Calculations on the point defect Ag_Ga in zinc-blende GaP (F-43m, #216) (overall spin moment 1 μB when the defect charge is -1, 0 μB when it is -2) with r2SCAN + one-dimensional multiphonon theory with HSE06 coupling (remark: from an extrapolated curve; other routes probably dominate; such values missed their lab check badly, and real capture can be far faster) yield a hole-capture cross section of the -2 charge state at 300 K, direct multiphonon process of 2.7e-21 cm². With r2SCAN+rVV10//rev-vdW-DF2, we obtain for the reaction Mo(PF3)6(g) + 2/3 O3(g) → Mo(s) + 2 POF3(g) + 4 PF3(g) (remark: this method missed its lab check, putting depositions too far uphill) an electronic contribution to the reaction energy of -3.09 eV, a free energy of reaction, ΔGr, at 200 °C and a partial pressure of 1 bar for each gas of -6.75 eV, a free energy of reaction, ΔGr, at 300 °C and a partial pressure of 1 bar for each gas of -7.45 eV and a free energy of reaction, ΔGr, at 400 °C and a partial pressure of 1 bar for each gas of -8.13 eV.